DFT results

[r2SCAN meta-GGA] (210) barium indium tantalate surface (Fm-3m, no. 225): E_surf = 1.4 J/m2
[r2SCAN+U] potassium iron(II) fluoride (Cmmm, no. 65): largest atomic magnetic moment = 3.46 μB, magnetisation μ0M = 0.00 T, energy gain of the FM state over the most stable alternative spin configuration = -43 meV per magnetic atom [experiment: KFeF3 (perovskite, Pm-3m): ordered moment 4.4 μB (for Fe, neutron diffraction)]
[HSE06 hybrid DFT] TbAs3Se6 (P2_1/m, no. 11) (remark: 4f levels left out): calculated min. direct gap = 0.96 eV
[HSE06 hybrid DFT] Sr2FeWO6 (P21/c): calculated min. direct gap = 1.44 eV
[r2SCAN+rVV10] BiGaO3 (R3c), (0001) surface: E_surf = 1.2 J/m2
[RPA, on RPBE's structures] (001) stannite-type CuZn2InSe4 surface, sites: 1: E_ads^RPA(CO) = -0.07 eV
[r2SCAN+rVV10] Mo3Al2C (P4132), (111) surface: E_surf = 2.6 J/m2
[r2SCAN, against HSE06's band edges] La3YO6 (R-3, no. 148), C_i defect: depth of the donor charge transition level from the CBM = 2.26 eV, acceptor transition level relative to the valence band maximum = 3.87 eV, min(ET − EV, EC − ET) for the deepest defect level = 2.51 eV